DFT results

- gallium arsenide, B incorporated on the As sublattice, net charge -2 e: r²SCAN (remark: such values missed their lab check, which had only other elements; one k-point can split like atoms by about 0.3 eV) initial-state Ga 2p binding-energy shift from the perfect crystal (mean over 4 atoms 2.1 Å from the defect's centre) -1.02 eV
- gallium nitride, F–F defect pair (F_N–F_N), net charge 0 e: r²SCAN (remark: such values missed their lab check, which had only other elements) initial-state Ga 2p binding-energy shift from the perfect crystal (one atom 1.9 Å from the defect's centre) -0.01 eV, initial-state Ga 2p binding-energy shift from the perfect crystal (mean over 2 atoms 2.4 Å from the defect's centre) 0.62 eV, initial-state Ga 2p binding-energy shift from the perfect crystal (one atom 2.5 Å from the defect's centre) 0.30 eV, initial-state Ga 2p binding-energy shift from the perfect crystal (one atom 2.7 Å from the defect's centre) 0.54 eV, initial-state Ga 2p binding-energy shift from the perfect crystal (one atom 3.4 Å from the defect's centre, the lower in value of 2 sorts there) -0.06 eV, initial-state Ga 2p binding-energy shift from the perfect crystal (one atom 3.4 Å from the defect's centre, the higher in value of 2 sorts there) 0.04 eV
- monoclinic gallium(III) oxide, N–N defect pair (N_O–N_O), net charge 0, at the O lattice position having 3 Ga atoms 1.84 to 1.94 Å away: r²SCAN (remark: such values missed their lab check, which had only other elements) initial-state Ga 2p binding-energy shift from the perfect crystal (mean over 4 atoms 2.3 Å from the defect's centre) 0.08 eV, initial-state Ga 2p binding-energy shift from the perfect crystal (mean over 2 atoms 2.4 Å from the defect's centre) 0.03 eV, initial-state Ga 2p binding-energy shift from the perfect crystal (one atom 4.4 Å from the defect's centre) -0.10 eV
- monoclinic IGZO (space group P2/m, #10), F–F defect pair (F_O–Fᵢ), Ga/Zn row ordering, q = 0, O site with 2 Ga neighbors at 1.89–1.90 Å and 2 Zn neighbors at 1.99–2.34 Å: r²SCAN (remark: such values missed their lab check, which had only other elements) initial-state Ga 2p binding-energy shift from the perfect crystal (one atom 1.6 Å from the defect's centre) -0.17 eV, initial-state Zn 2p binding-energy shift from the perfect crystal (one atom 2.3 Å from the defect's centre) 0.15 eV, initial-state Zn 2p binding-energy shift from the perfect crystal (one atom 2.5 Å from the defect's centre) 0.32 eV, initial-state Ga 2p binding-energy shift from the perfect crystal (one atom 2.8 Å from the defect's centre) 0.23 eV, initial-state Zn 2p binding-energy shift from the perfect crystal (one atom 3.2 Å from the defect's centre) -0.35 eV, initial-state Ga 2p binding-energy shift from the perfect crystal (one atom 4.6 Å from the defect's centre) -0.23 eV